Formula, System, Functional, Remark, Oxygen 1s core-level binding energy minus its mean value in the film without defects [eV]
low-density amorphous InGaZnO4 (5.53 g/cm³), "O atom (neighbours Ga at 1.81 Å (which has 5 O), Zn at 2.00 Å (5 O), In at 2.06 Å (6 O), Zn at 2.45 Å (5 O); 2.5 Å from the defect) at interstitial H (charge -1; as H on metal; nearest metals Zn at 1.7 Å, Ga at 1.8 Å, Zn at 2.2 Å, Ga at 2.9 Å and Ga at 3.1 Å)", LAK ΔSCF on r2SCAN geometries, "not checked against measurements; a learned potential made the glass; usually not the lowest form at this charge; without the cell's charged background, about 0.2 eV higher per unit of positive charge", -0.57